First-principles data

* bixbyite indium(III) oxide in Ia-3, indium-site technetium (TcIn), charge +3, spin 1/2, on the In site with 6 O at a mean 2.19 Å, about C2 symmetry, nucleus: In with 6 O at 2.10 to 2.34 Å, 3.4 Å from the atom with the most spin, mean of 2 alike: r2SCAN on HSE06 geometries C$_{Q}$(¹¹⁵In) 139 MHz, site spin magnetisation (Voronoi-cell integration) 0.009 electrons